Calculated properties

Compound  Space group  Method  Remark  Highest zone-center phonon [cm-1]
AuIn  P4/mmm  r2SCAN meta-GGA  without LO-TO splitting  86